DFT (PBE) gives CaGeB3 (P2/m) a bulk modulus K of 101 GPa.

DFT (PBE) predicts that K2ZrSe3 (C2/m) has a net magnetic moment μ of 0.00 μB/atom.